Calculated properties

| Compound | Case | Functional | Remark | Lower limit of log10(uptake rate on oxidized Cu / uptake rate on SiO2) at 150 °C | Lower limit of log10(uptake rate on oxidized Cu / uptake rate on SiO2) at 250 °C | Lower limit of log10(uptake rate on oxidized Cu / uptake rate on SiO2) at 350 °C | Upper end of the estimated range of log10 of the oxidized Cu to SiO2 uptake rate ratio at 150 °C | Upper end of the estimated range of log10 of the oxidized Cu to SiO2 uptake rate ratio at 250 °C | Upper end of the estimated range of log10 of the oxidized Cu to SiO2 uptake rate ratio at 350 °C |
|---|---|---|---|---|---|---|---|---|---|
| Cu2O(100) at a bridging OH coverage of 5.6 nm⁻² (a proxy for the native oxide on Cu) versus amorphous SiO2 at a surface OH coverage of 4.1 nm⁻² | initial uptake of tricarbonyl(1,3-cyclohexadiene)ruthenium with no inhibitor, P_prec = 10 Pa | transition-state theory on HSE06-D3(BJ)//r²SCAN+rVV10 (no better than guessing on published processes) | r2SCAN+rVV10 missed its lab check on sticking probabilities; first steps on ideal surfaces, not a film's selectivity; one patch of a glass that a learned potential made; the limits are for a further step that takes 1 s or no time; the slab has a lower form; this approach missed its lab check on selectivity; uptake on SiO2 may be too low | -10.4 | -8.4 | -7.1 | -1.0 | -0.1 | -0.3 |